Calculated properties

At the PBEsol level, a (001)-oriented surface of moganite (silicon(IV) oxide) (C2/c, No. 15) (t_film = 3.4 Å) shows a theoretical electronic band gap of 4.73 eV. Measurements on bulk SiO2 (phase not stated) find a band gap of 9.1 eV (298 K).